{"formula": "the reaction cyclo[C(CH2CH3)CH2CH2CH2CH]* → cyclo[C(CH2CH3)CH2CH2CHCH]* + H* on Si-terminated CoSi2(111)", "xc": "rev-vdW-DF2", "remark": "this method missed its lab check", "activation barrier from the adsorbed reactant [eV]": 0.83, "energy of the transition state relative to the gas-phase reactant [eV]": 0.11}
{"formula": "amorphous 5:1:6 indium-gallium-zinc oxide", "case": "O atom (neighbours In at 2.09 Å (which has 5 O), In at 2.19 Å (6 O), In at 2.37 Å (6 O), In at 2.45 Å (6 O)), defect-free, quenched sample 3, 1 eV broadening, energy scale calibrated to ZnO's measured peak", "xc": "LAK with a full core hole on r2SCAN geometries", "remark": "such values missed their lab check; a learned potential made the glass", "onset of the O K-edge absorption (where the cross-section reaches 0.25 Mb) [eV]": 531.04, "centroid of the O K-edge absorption (over 528 to 548 eV) [eV]": 537.87, "peak energy of the O K-edge absorption (1st of 2 peaks) [eV]": 532.4, "peak energy of the O K-edge absorption (2nd of 2 peaks) [eV]": 537.9}
{"formula": "Q³ α-cristobalite SiO2(101) surface (4.9 SiOH nm⁻²)", "case": "gain peak (mostly the umbrella of CH3 bonded to Ga) in the infrared difference spectrum (after less before, reacting groups only, field normal to the surface, 20 cm-1 line width) of the step O-H* + GaMe3 → O-GaMe2* + CH4, 1.6 nm² cell", "xc": "r2SCAN+rVV10", "remark": "not checked against measurements; the product may have lower forms", "infrared intensity gained (per cell, as that of one line of the same height) [km/mol]": 4.7}
{"formula": "the gas-phase dissociation Ti(OiPr)3 → Ti(OiPr)2 + OiPr", "xc": "B2GP-PLYP-D3(BJ)//ωB97X-D3(BJ)", "remark": "not checked against measurements", "bond dissociation energy at 0 K [eV]": 4.76}
{"formula": "hexagonal GaN", "case": "Cu_Ga, charge 0, spin 1, about Cs symmetry", "xc": "PBEsol on HSE06 geometries", "net spin on all the Cu atoms [electrons]": 0.70, "net spin on all the Ga atoms [electrons]": 0.06, "net spin on all the N atoms [electrons]": 1.25}
{"formula": "Ti-substituted Pca2₁ HfO2, 6.25% of cation sites", "case": "clamped to the polar phase's (001) plane at +3% biaxial strain, in its own lowest orientation, one quasi-random Hf30Ti2O64 cell", "xc": "DFT-LDA", "remark": "not checked against measurements", "energy relative to the monoclinic film [meV per formula unit]": 98.2}
{"formula": "baddeleyite (O2Zr)", "case": "V_Zr, charge -1, spin 1/2, about C1 symmetry, nucleus: Zr with 7 O at 2.04 to 2.39 Å, 3.34 Å from the atom with the most spin", "xc": "HSE06 hybrid DFT", "remark": "the state is in doubt; the isotropic part is numerically unsure by about 3 MHz; the isotropic part lacks core polarization", "principal ⁹¹Zr hyperfine value (smallest in size) [MHz]": 2.22, "principal ⁹¹Zr hyperfine value (middle in size) [MHz]": 2.74, "principal ⁹¹Zr hyperfine value (largest in size) [MHz]": 2.87}
{"formula": "amorphous Ga-Zn-O with Ga:Zn = 1:2", "case": "O atom (bonded to 1 Ga and 3 Zn; 3.26 Å from the defect) at an O vacancy holding one H (charge +1; as H on metal; the missing O was bonded to 2 Ga and 2 Zn; nearest metals Ga at 1.7 Å, Zn at 2.5 Å, Zn at 2.7 Å, Zn at 3.4 Å and Ga at 3.6 Å)", "xc": "r2SCAN meta-GGA", "remark": "not checked against measurements; a learned potential made the glass; includes a lasting rearrangement of the glass; without the cell's charged background, about 0.2 eV higher per unit of positive charge; with the core hole its sign may differ", "initial-state O 1s binding-energy shift (relative to its element's mean in the defect-free film) [eV]": 0.35, "initial-state O 1s binding-energy shift (relative to the same atom without the defect) [eV]": -0.10}
{"formula": "monoclinic (P21/c) Hf0.5Zr0.5O2 with Y on 3.12% of the cation sites, Sc on 3.12% of the cation sites and compensating vacancies on 1.56% of the O sites", "case": "stress-free, one quasi-random Hf15Zr15YScO63 cell", "xc": "HSE06 on r2SCAN+rVV10 geometries", "remark": "not checked against measurements", "energy relative to the polar Pca21 phase [meV per formula unit]": -59.9}
{"formula": "amorphous InGaZnO4 with 6.9 OH per nm²", "case": "intact adsorbed GaMe3, coverage 0.86 per nm²", "xc": "r2SCAN on r2SCAN+rVV10 geometries", "remark": "one small patch, and a learned potential made the glass; the surface is metastable, as it has a lower form; at best metastable, as a reacted form is lower", "shift of the vacuum level by the adsorbate (relative to the adsorbate-free surface) [eV]": 0.35}
{"formula": "reaction Rh(OAc)(g) + e⁻ → Rh⁺(g) + OAc(g) + 2e⁻", "xc": "PBE0-D3(BJ)//ωB97X-D3(BJ)", "remark": "not checked against measurements; an atom's spin-orbit lowering may be too small", "thermochemical threshold energy at 0 K [eV]": 10.91}
{"formula": "Ir(PF3)4⁺ + H dissociation pathway of isolated IrH(PF3)4⁺", "xc": "ωB97M-V//ωB97X-D3(BJ)", "remark": "not checked against measurements", "dissociation energy at 0 K [eV]": 2.35}
{"formula": "adsorbate-free Ge(001)-(2×1)", "case": "reaction GeH2(g) → GeH2* (addition to dangling bonds; the Ge atom bridges the two sites) at the two atoms of one dimer (bare Ge and bare Ge), 2.56 nm² cell", "xc": "HSE06-D3(BJ)//r2SCAN+rVV10", "remark": "not checked against measurements", "reaction energy (from the separated reactants to the product) [eV]": -2.51}
{"formula": "gas-phase oxidative addition IrCp(CO) + HCl → IrHCpCl(CO)", "xc": "ωB97M-V//ωB97X-D3(BJ)", "remark": "this method missed its lab check on activation energies; strong spin-orbit coupling is left out", "activation enthalpy at 298 K (from separated reactants, triplet path) [kJ/mol]": 20.7}
{"formula": "NH2(ads) → NH(ads) + H(ads) on Al3Sc(111) with mixed Al/Sc termination", "xc": "RPBE//rev-vdW-DF2", "remark": "not checked against measurements", "reaction energy (each species adsorbed separately) [eV]": -0.44}
{"formula": "3C-CSi", "sg": "F-43m, cubic", "case": "V_Si, 3C polytype, charge +1, spin 1/2, about C2v symmetry, nucleus: Si with 4 C at 1.85 to 1.90 Å, 1.85 Å from the atom with the most spin, mean of 6 alike", "xc": "PBEsol on HSE06 geometries", "remark": "a lower, rearranged state exists; the state is in doubt; may be spin-contaminated", "net spin on the atom (in its Voronoi cell) [electrons]": 0.009}
{"formula": "Cu", "sg": "Fm-3m, cubic", "case": "Cd substituting for Cu at an extrinsic stacking fault (ESF) on (111)", "xc": "RPBE on r2SCAN geometries", "remark": "not checked against measurements", "segregation energy (on the site nearest the fault plane, negative if bound) [eV]": -0.021, "segregation energy (on the lowest site near the fault, negative if bound) [eV]": -0.024}
{"formula": "OZn", "sg": "P63mc, hexagonal", "case": "twin-like I3 (T2) stacking fault on (0001) planes", "xc": "HSE06 on r2SCAN geometries", "step in an electron's potential energy across the fault (going towards the cation face) [eV]": -0.186}
{"formula": "Si(100) (2×1) reconstructed surface with every dimer atom capped by one Cl", "case": "SnCl4 adsorbed, 1.18 nm² cell, gas at 10 Pa", "xc": "transition-state theory on r2SCAN+rVV10", "remark": "not checked against measurements", "log10 of the equilibrium fractional coverage by the intact molecule, ignoring reactions (250 °C)": -9.8}
{"formula": "zinc-doped wurtzite BeO (4.17% of cation sites)", "case": "stress-free, one quasi-random Be46Zn2O48 cell", "xc": "DFT-LDA", "remark": "the same calculation in HSE06 missed its lab check", "calculated band gap (counting any defect levels) [eV]": 6.75}
{"formula": "Al2Cu", "sg": "I4/mcm, tetragonal", "case": "(110) surface plane, outer planes as cut: Cu2/Al/Al2/Al at depths of 0.0/0.8/2.1/3.5 Å, axes: 6.0 × 6.0 × 4.9 Å", "xc": "r2SCAN+rVV10//rev-vdW-DF2", "remark": "not checked against measurements; in this method the crystal is unstable against its neighbouring phases", "surface energy (at mid-range chemical potentials) [J/m²]": 2.31}
{"formula": "amorphous 10:1:1 indium-gallium-zinc oxide", "case": "In atom (bonded to 7 O at 2.17 to 2.45 Å), defect-free, quenched sample 2", "xc": "LAK on r2SCAN geometries", "remark": "such values missed their lab check, which had only other elements; a learned potential made the glass", "quadrupole coupling C_Q of ¹¹⁵In [MHz]": 201}
{"formula": "bare W(110)", "case": "ordered monolayer of the alcohol C18H38O (R-OH → RO* + ½ H2, R = octadecyl), 3.54 molecules per nm², 1 per cell", "xc": "BEEF-vdW on rev-vdW-DF2 geometries", "remark": "not checked against measurements", "reaction energy per molecule (from the uncoated surface and the gas, negative if favourable) [eV]": -2.34, "work function of the uncoated surface [eV]": 5.06}
{"formula": "bare (0001) face of ruthenium", "case": "tetrakis(dimethylamido)hafnium adsorbed on a full inhibitor layer of trichloro(propyl)silane (bound by Si(nPr)Cl3 → SiC3H7Cl* + 2 Cl*; 1.3 per nm²), 1.57 nm² cell, gas at 10 Pa", "xc": "transition-state theory on rev-vdW-DF2//r2SCAN+rVV10", "remark": "not checked against measurements; the inhibitors move aside, over an unknown barrier; with estimated vibrations", "log10 of the equilibrium fractional coverage by the intact molecule, ignoring reactions (250 °C)": -5.8}
{"formula": "substitutional defect W_Zr in an unsupported 1T-ZrS2 sheet one monolayer thick", "xc": "rev-vdW-DF2", "remark": "not checked against measurements", "formation energy when neutral (from bcc W and hcp Zr) [eV]": 4.19}
{"formula": "the gas-phase reaction HfI4 + Si(NH2)4 → Hf(NHSi(NH2)3)I3 + HI", "case": "second reactant: a molecular model of an amino group; surface modeled: silicon nitride", "xc": "transition-state theory with Eckart tunneling on ωB97M-V//ωB97X-D3(BJ)", "remark": "not checked against measurements; the pair has a much lower bound form, so the molecule may stay on the site instead; another of the model's groups binds in the highest saddle, which may lie too low; overstated, as the saddle lies below the reactants; the pair may be trapped as a complex", "log10 of the reaction probability per collision (100 °C, high-pressure limit)": -2.6, "log10 of the reaction probability per collision (200 °C, high-pressure limit)": -3.3, "log10 of the reaction probability per collision (300 °C, high-pressure limit)": -3.7, "log10 of the reaction probability per collision (400 °C, high-pressure limit)": -3.9}
{"formula": "B19 IrW", "sg": "Pmma, orthorhombic", "case": "r2SCAN structure, axes b < a < c", "xc": "PBEsol + Boltzmann transport with a constant mean free path", "remark": "the same calculation in r2SCAN missed its lab check", "ordinary weak-field Hall coefficient at 295 K (negative if electron-like) (field along a) [×10⁻¹⁰ m³/C]": 1.79, "ordinary weak-field Hall coefficient at 295 K (negative if electron-like) (field along b) [×10⁻¹⁰ m³/C]": 1.88, "ordinary weak-field Hall coefficient at 295 K (negative if electron-like) (field along c) [×10⁻¹⁰ m³/C]": 0.656, "ordinary weak-field Hall coefficient at 295 K (negative if electron-like) (averaged over directions) [×10⁻¹⁰ m³/C]": 1.44}
{"formula": "bond scission of adsorbed CF3CO that gives CF2CO* and F* on iridium (211)", "xc": "RPBE//rev-vdW-DF2", "remark": "not checked against measurements", "reaction energy (each species adsorbed separately) [eV]": 0.47}
{"formula": "gaseous CoCl2(tmeda)⁻", "case": "triplet, anion of: dichloro(tetramethylethylenediamine)cobalt", "xc": "ωB97X-D3(BJ)", "Hirshfeld charge on the Co atom [e]": -0.04, "Hirshfeld charge on each Cl atom [e]": -0.49, "Hirshfeld charge on the tetramethylethylenediamine ligand [e]": 0.02, "Hirshfeld spin population on the Co atom": 1.91, "Hirshfeld spin population on each Cl atom": 0.02, "Hirshfeld spin population on the tetramethylethylenediamine ligand": 0.05}
{"formula": "SiO2/Si0.75Ge0.25(110) strained to Si", "case": "Si dangling bond (backed by three Si, a centre of the Pb family) near the interface, 0.7 Å into the Si0.75Ge0.25 from interface 2, total charge +1, reaction: Si-H → bare Si + H in a nearby bond", "xc": "HSE06 + transition-state theory with a kT/h prefactor", "remark": "one path at one site in one model; may include a change elsewhere in the stack; this method missed its lab check", "log10 of the zero-point-corrected reverse rate per second (at 125 °C)": 5.2, "log10 of the zero-point-corrected reverse rate per second (at 400 °C)": 8.6}
{"formula": "H abstraction from N2H4* forming NH2NH* and H* on Rh(111) functionalized with 1.3 acac per nm²", "case": "1.57 nm² cell, acac: acetylacetonate", "xc": "harmonic transition-state theory on rev-vdW-DF2", "remark": "this method missed its lab check on clean surfaces' barriers", "log10 of the forward rate constant in s⁻¹ (200 °C)": 5.0, "log10 of the forward rate constant in s⁻¹ (300 °C)": 6.4, "log10 of the forward rate constant in s⁻¹ (400 °C)": 7.5, "log10 of the backward rate constant in s⁻¹ (300 °C, per site at unit coverages)": 3.5}
{"formula": "bare (110) face of molybdenum", "case": "reaction MoO2Cl2 → MoO2Cl2* (between the inhibitors) at a full inhibitor layer of trimethoxy(propyl)silane (bound by Si(nPr)(OMe)3 → SiC5H13O2* + CH2O* + ½ H2; 2.0 per nm²), 1.54 nm² cell, gas at 10 Pa", "xc": "transition-state theory on optB88-vdW//r2SCAN+rVV10", "remark": "not checked against measurements; from a constrained structure, not a true saddle; the top may be a constrained point on the way into the layer; with estimated vibrations", "log10 of the reverse rate constant in s⁻¹ (400 °C)": -5.8, "log10 of the reaction probability per collision (400 °C)": 0.0}